When LaPdH3 [Pm-3m] is calculated with linear response in PBEsol, the electron-phonon coupling constant is 0.32.
We ran linear response in PBEsol on SrCd2Ge2 [I4/mmm] and found that its electron-phonon coupling constant is 0.93.
We ran linear response in PBEsol on Ba2Hg [I4/mmm] and found that its electron-phonon coupling constant is 0.45.
When La3BiN [Pm-3m, No. 221] is calculated with linear response in PBEsol, the electron-phonon coupling constant is 0.84.